Calculated properties

r²SCAN+rVV10 gives Li5NaAt6 (C2/m, no. 12) an average Na Bader charge of 0.85 e, an average Li Bader charge of 0.91 e and an average At Bader charge of -0.90 e. DFT (r2SCAN) gives IrB3 (P6_3/mmc, no. 194) a CIELAB lightness of 70, a redness (a*) of 5, a b* coordinate in CIELAB colour space of 13 and a CIELAB chroma of 14. DFT (r2SCAN) predicts that AlAg2S3 (Imm2, no. 44) has a spectral width of the hyperbolic regime of 0.27 eV and a mean interband ε″ (800–2500 nm) of 11. r²SCAN+U+rVV10 predicts that GaMnBrCl4 (C2/m, no. 12) has a Mn 3d orbital occupancy per atom of 5.2, a centre of gravity of the occupied Mn 3d states with respect to the top of the valence band of -2.98 eV, a Ga 4s orbital occupancy per atom of 0.9, a centre of gravity of the occupied Ga 4s states with respect to the top of the valence band of -8.69 eV, a Ga 4p orbital occupancy per atom of 1.5 and a Br 4p orbital occupancy per atom of 5.5. DFT (r2SCAN) gives IrRu4Nb4 (I4/mmm, no. 139) a CIELAB lightness of 82, a redness (a*) of 0.00, a b* coordinate in CIELAB colour space of -1 and a CIELAB chroma of 1. hybrid DFT (HSE06) predicts that In2Zn2S5 (P6_3mc, no. 186) has a theoretical minimum direct band gap of 0.86 eV and a theoretical band-gap energy (incl. SOC) of 0.84 eV. Experiment gives it an optical gap of 2.65 eV (hexagonal, 77 K, from fundamental absorption edge) and an optical gap of 2.5 eV (hexagonal, 300 K, from fundamental absorption edge). r²SCAN shifted to the HSE06 gap predicts that NaVP2S6 (Fdd2) has a n_a(589 nm) of 2.20, a n (E ∥ b, λ = 589 nm) of 2.28 and a n_c(589 nm) of 2.42. r²SCAN+U gives double perovskite ReNiSr2O6 a N(E_F) of 0.39 per eV per atom. hybrid DFT (HSE06) predicts that sodium dineptunate (P2_1/c, no. 14) has a theoretical bandgap of 3.22 eV. r²SCAN+rVV10 gives C22H32N4O4 (P-1) a modulus of rigidity of 5.6 GPa, a Young's modulus of 14.6 GPa, a Poisson ratio of 0.31, a calculated density of 1.33 g/cm³, a bulk modulus of 11.1 GPa and a Ranganathan–Ostoja-Starzewski anisotropy index of 3.1. r²SCAN+U predicts that U2KCs2Si4O14 (P2/m, no. 10) has an electron DOS mass m_de of 17 m0, a conduction band effective density of states N_c at 300 K of 1.8e+21 per cm³, a ΔE to next CB (same spin) of 0.02 eV, an energy offset to the CBM of the other spin channel of 0.19 eV, a density of states effective mass of holes of 16 m0 and an effective density of states at the valence band edge at 300 K of 1.7e+21 per cm³. DFT (r2SCAN) gives InCuCoTi (F-43m, no. 216) an In 5s orbital occupancy per atom of 1.2, a band center ε_5s − E_F of occupied In states of -7.00 eV, an In 5p orbital occupancy per atom of 2.9 and a band center ε_5p − E_F of occupied In states of -3.46 eV.